Ti(OiPr)4 adsorbed on fluorinated α-Al2O3(0001), with 15.3 bridging F per nm², undissociated, 0.73 molecules/nm² | r2SCAN+rVV10 in VASP (remark: not checked against measurements) | adsorption energy (negative if bound): -0.83 eV
HexSH adsorbed on hydroxylated anatase TiO2(001), with 4.7 terminal OH per nm², undissociated, 0.78 molecules/nm² | RPBE-D3//r2SCAN+rVV10 (remark: not checked against measurements; the real surface's reconstruction is left out) | adsorption energy (negative if bound): -0.84 eV